We ran r2SCAN on AgZnGaS3 (I-42d) and found that its cell volume per atom is 20.8 Å3/atom.